Simulation summary

formula  system  theory  remark  most stable charge state from the VBM to the CBM of 4H-SiC [e]
V_O near the interfaces of SiO₂ on the two polar faces of 4H-SiC  depth 0.9 Å in a-SiO₂ from interface 1, on Si-face 4H-SiC (0001)  TASK  one site in one model; shallow levels aren't counted  0.00